Calculated properties

MgLaIr2Ge2 (P-3m1, no. 164), (10-10) face, 11.2 Å film; DFT-HSE06 (remark: doubtful: it includes the strain energy of another functional's geometry); E_surf: 1.63 J/m^2
Ir5Pd (P-3m1, no. 164); BLYP; density of electronic states g(E) within roughly 0.2 eV on either side of the Fermi level: 1.032 states/eV per atom